Q: What does MS2 give for ordered Sr₀.₅Ca₀.₅HfO₃ [#123]?
A: The V/N is 14 A^3/atom.

Q: What does DFT (PBEsol) give for TiMnFePt [F-43m] (+2.25% biaxial strain in the (001) plane)?
A: The electronic density of states near the Fermi level (within about 0.2 eV) is 0.447 states/eV per atom, the average band velocity magnitude at EF is 3.059 10⁵ m/s, the spin polarization near the Fermi level is 44.09 %, the largest local magnetic moment (spin contribution) is 3.303 μ_B, the MCA energy (positive for easy-axis anisotropy) is -0.087 meV/atom and the magnetocrystalline anisotropy constant K (K > 0 for an easy axis) is -1.023 MJ/m³.

Q: What does DFT (PBEsol) give for Na₂MgZrSeS₃ [#12] (C2/m order with 44% unlike pairs)?
A: The E_form is -1.4 eV per atom.

Q: What does SevenNet-l3i5 (machine-learned potential) give for Pt5Cd [Cmmm]?
A: The E_form is -0.1 eV per atom.

Q: What does DFT (PBEsol) give for Sc₄Zr₂Al₂SiC [#139]?
A: The V/N is 20 A^3/atom.

Q: What does HSE06 hybrid DFT give for BaMgZn2 [R3m] (-2% uniaxial strain along [0001]) (remark: doubtful)?
A: The strain-induced change in total energy is 1.402 meV/atom.

Task: estimate the HSEsol result for Ca₇Bi₃O₂ [#139] (+2.4% biaxial strain in the (001) plane).
Answer: V/N 25 A^3/atom

Q: What does HSE06+BSE give for n-butane (C₄H₁₀) (at 3 GPa)?
A: The binding energy Eb of the lowest-energy direct exciton is 1.656 eV, the lowest bright exciton energy is 7.960 eV and the refractive index at 589 nm including excitonic effects is 1.707.